Calculated properties

r2SCAN+rVV10 predicts that the ligand transfer F* + CCl4 → Cl* + CFCl3, which hands Cl to a top Zn atom (originally bonded to 4 F and 1 O) on fluorinated w-ZnO(10-10) (11.9 F/nm²) (surface unit cell of 1.34 nm²) (remark: the product has a lower form; the surface is metastable, as it has a lower form) has a length of the Cl–Zn bond formed in the reaction, in the product geometry of 2.35 Å.